First-principles data

low-density a-InGaZnO₄ (ρ = 4.75 g/cm³), O atom (bonded to 2 In and 1 Zn; 3.10 Å from the defect) at an O vacancy holding two H (charge +2; as one H on metal and a hydroxyl; the missing O was bonded to 2 In and 1 Ga; nearest metals Ga at 1.7 Å, In at 2.0 Å, In at 2.4 Å, Ga at 3.3 Å and Zn at 3.8 Å) / r2SCAN meta-GGA (remark: such values missed their lab check; a learned potential made the glass) / ¹⁷O NMR quadrupolar coupling parameter C_Q 5.38 MHz / EFG tensor asymmetry 0.53